isolated Al⁰–Ba⁰ atom pair, most stable electronic state found by scalar-relativistic r2SCAN → energy separation of the two lowest-lying electronic configurations found at an internuclear distance of 0.25 Å 0.13 eV, energy separation of the two lowest-lying electronic configurations found at an internuclear distance of 0.3 Å 0.46 eV, energy separation of the two lowest-lying electronic configurations found at an internuclear distance of 0.35 Å 0.38 eV, energy separation of the two lowest-lying electronic configurations found at an internuclear distance of 0.4 Å 0.63 eV, energy separation of the two lowest-lying electronic configurations found at an internuclear distance of 0.5 Å 0.38 eV, energy separation of the two lowest-lying electronic configurations found at an internuclear distance of 0.7 Å 0.20 eV
bixbyite indium oxide, vacancy-mediated Hf diffusion on the In sublattice, path: the lowest for long-range travel, charge -2 by DFT (r2SCAN) (remark: a rival form or path lies close; not checked against measurements) → migration energy Em at ΔV/V0 = -1.5% (hydrostatic) 2.919 eV, migration energy Em at ΔV/V0 = +1.5% (hydrostatic) 2.988 eV, lowest migration barrier over all orientations under -2% biaxial strain in the (001) plane 2.658 eV, lowest migration barrier over all orientations under +2% biaxial strain in the (001) plane 2.715 eV, diffusion barrier for the most favourable orientation under uniaxial [110] loading, strain -1% 2.892 eV, diffusion barrier for the most favourable orientation under uniaxial [110] loading, strain +1% 2.921 eV